## ScZrSnC [P-6m2], nitrogen incorporated on the carbon sublattice (N_C), 1 out of 8
DFT-LDA results
remark: doubtful: it includes the strain energy of another functional's geometry
substitution energy: -2.89 eV

## D022 NbPd3 [I4/mmm], Ta substituting for Nb, 1 in 9
r²SCAN results
substitution energy: -0.16 eV

## MoRu2Ni [P4/mmm], Au substituting for Ru, 1 in 16
HSE results
substitution energy: 1.14 eV

## Hf3NbS8 [P-3m1], arsenic incorporated on the sulfur sublattice (As_S) (site 3 of 4), 1 out of 24
PET-OMat-S (machine-learned potential) results
remark: doubtful: it includes the strain energy of another functional's geometry
substitution energy: 2.84 eV

## Zr2Ge3SiN8 [R3m], tin incorporated on the silicon sublattice (Sn_Si), 1 out of 4
GGA-PBEsol results
substitution energy: 1.95 eV

## TiFe3C [Pm-3m], tungsten incorporated on the titanium sublattice (W_Ti), 1 out of 8
PET-OMat-S (machine-learned potential) results
substitution energy: 1.28 eV

## Hf5CuPb3 [P6_3/mcm], antimony incorporated on the lead sublattice (Sb_Pb), 1 out of 12
SG4 results
remark: doubtful: it includes the strain energy of another functional's geometry
substitution energy: -1.28 eV

## cubic titanium trialuminide, cobalt incorporated on the titanium sublattice (Co_Ti), 1 out of 8
GGA-PBEsol results
substitution energy: 1.14 eV

## Co2HfSi2 [I4/mmm], antimony incorporated on the cobalt sublattice (Sb_Co), 1 out of 10
HSE results
substitution energy: 4.54 eV

## KB3S5 [P1], aluminum incorporated on the boron sublattice (Al_B) (site 2 of 3), 1 out of 12
GGA-PBEsol results
substitution energy: -0.78 eV

## FeBi2O6 [P4_2/mnm], silicon incorporated on the bismuth sublattice (Si_Bi), 1 out of 8
GGA-PBEsol results
remark: doubtful
substitution energy: -3.93 eV

## Pt5Ni3Si8 [Pm], Co substituting for Ni (site 1 of 3), 1 in 6
r²SCAN results
remark: doubtful
substitution energy: -0.04 eV

## ZnP2O4H4 [Pmma], chlorine incorporated on the oxygen sublattice (Cl_O) (2-fold site), 1 out of 16
HSE06+D3(BJ) results
substitution energy: 4.45 eV

## BaSi4O9 [P-6c2], Se substituting for Si (6-fold site), 1 in 8
MACE-MPA-0 (machine-learned potential) results
substitution energy: 7.28 eV

## YRuAl11 [C2/m], scandium incorporated on the yttrium sublattice (Sc_Y), 1 out of 4
PET-MAD-S 1.6 (machine-learned potential) results
substitution energy: 0.80 eV

## SC16 gallium(III) arsenide [Pa-3], magnesium incorporated on the gallium sublattice (Mg_Ga), 1 out of 16
HSE results
remark: doubtful: it includes the strain energy of another functional's geometry
substitution energy: 0.05 eV

## TiS [P-6m2], Sc substituting for Ti, 1 in 18
r²SCAN results
substitution energy: -0.35 eV

## Hf2Pt3Ni3 [P6_3/mmc], yttrium incorporated on the hafnium sublattice (Y_Hf) (site 2 of 2), 1 out of 12
GGA-PBEsol results
substitution energy: 0.50 eV

## indium(III) arsenide, silver incorporated on the indium sublattice (Ag_In), 1 out of 16
PET-OMat-S (machine-learned potential) results
substitution energy: 1.66 eV

## Ca4AlSn3 [C2/c], zirconium incorporated on the calcium sublattice (Zr_Ca), 1 out of 16
HSE results
substitution energy: 1.48 eV

## GaAlSb2 [I-42d], Ti substituting for Al, 1 in 10
GAM results
remark: doubtful: it includes the strain energy of another functional's geometry
substitution energy: 0.72 eV

## In3GaSe4 [P-6m2], sulfur incorporated on the selenium sublattice (S_Se) (site 1 of 4), 1 out of 24
r²SCAN+D4 results
substitution energy: -0.09 eV

## LiTiIrSi [F-43m], calcium incorporated on the lithium sublattice (Ca_Li), 1 out of 16
optB86b-vdW results
remark: doubtful: it includes the strain energy of another functional's geometry
substitution energy: 2.62 eV

## Ta5Si3 [Fmmm], In substituting for Ta (11-fold site), 1 in 20
WC results
remark: doubtful: it includes the strain energy of another functional's geometry
substitution energy: 2.91 eV

## Fe4IrCoGe2 [P-4m2], arsenic incorporated on the germanium sublattice (As_Ge), 1 out of 8
r²SCAN results
substitution energy: 0.49 eV

## tantalum tetratelluride [C2/c], iridium incorporated on the tantalum sublattice (Ir_Ta), 1 out of 6
DFT-LDA results
remark: doubtful: it includes the strain energy of another functional's geometry
substitution energy: 2.89 eV

## Zr2TaRh [P4/mmm], Sn substituting for Ta, 1 in 8
PET-MAD-S 1.6 (machine-learned potential) results
substitution energy: -1.03 eV

## Ta3Al [Pm-3n], niobium incorporated on the tantalum sublattice (Nb_Ta), 1 out of 24
r²SCAN+rVV10 results
remark: doubtful: it includes the strain energy of another functional's geometry
substitution energy: -0.12 eV

## Ba2Mg3In4Al [P-4m2], Cd substituting for In (site 3 of 3), 1 in 16
GGA-PBEsol results
substitution energy: 0.31 eV

## B6C [R-3m], germanium incorporated on the carbon sublattice (Ge_C), 1 out of 8
r²SCAN results
substitution energy: 1.40 eV

## tribarium silicate [P-43m], antimony incorporated on the silicon sublattice (Sb_Si), 1 out of 4
DFT-LDA results
remark: doubtful: it includes the strain energy of another functional's geometry
substitution energy: 6.78 eV

## BaMg9Al3 [C2/m], Zn substituting for Mg (10-fold site), 1 in 36
HSE results
substitution energy: -0.21 eV